Simulation summary

formula, case, theory, remark, "E_form (EF = electrode Fermi level, μ referenced to molecular F₂ and O₂) [eV]"
F on O's site in a stack of orthorhombic Hf0.5Zr0.5O2 between W(001) electrodes with 6.0 more O per nm², "2.4 Å from the outermost atomic plane of the electrode at interface 1, coordinated by 1 W and 2 Zr, 7.5×10¹³ cm⁻²", PBEsol, one site in one model; not checked against measurements, -0.15